Within PET-OMat-S (machine-learned potential), Na2Ni3 (C2/m) is found to have an average volume per atom of 17 Å3/atom.

CdZn2S3 (cadmium zinc sulfide) (I-4m2) was studied in r²SCAN, where its average volume per atom equals 21 Å3/atom.

NbCoGa2 (P4/mmm) was studied in GGA-PBEsol, where its average volume per atom equals 14 Å3/atom.

CsClF6 (R-3m) (-1% axial strain in the [11-20] direction) was studied in r²SCAN+rVV10, where its average volume per atom equals 17 Å3/atom.

Within CAM-B3LYP, ordered MgS0.5Te0.5 (P3m1) (ε_biax = +2.25% in the (0001) plane) is found to have an average volume per atom of 29 Å3/atom.

Fe3Sn2Pb intermetallic (P-6m2) was studied in BEEF-vdW, where its average volume per atom equals 20 Å3/atom.

CdHg5Se3Te3 (P3m1) was studied in GGA-PBEsol, where its average volume per atom equals 32 Å3/atom.

Within vdW-DF3-opt1, Na2CdGeSe4 (I-4) is found to have an average volume per atom of 28 Å3/atom.

Within GGA-PBEsol, LuZr3N4 (lutetium zirconium nitride) (Pm-3m) is found to have an average volume per atom of 12 Å3/atom.

Ca4Bi6O13 (calcium bismuth oxide) (Amm2) (external pressure of 10 GPa) was studied in r²SCAN, where its average volume per atom equals 15 Å3/atom.

Within GGA-PBEsol, SrMgSbH (P3m1) is found to have an average volume per atom of 22 Å3/atom.

BaLaZn3In intermetallic (P3m1) was studied in GGA-PBEsol, where its average volume per atom equals 26 Å3/atom.

Within r²SCAN-L, MgSc2Au (Fm-3m) is found to have an average volume per atom of 20 Å3/atom.

Within PET-OMAD-S+D3(BJ) (machine-learned potential), Ba2AlTaO6 (barium aluminum tantalate) (Fm-3m) is found to have an average volume per atom of 12 Å3/atom.

Within GGA-PBEsol, Mg2ZnSSe2 (P3m1) is found to have an average volume per atom of 24 Å3/atom.

Within MS-PBEl, MgK2ZnH6 (magnesium potassium zinc hydride) (Fm-3m) is found to have an average volume per atom of 13 Å3/atom.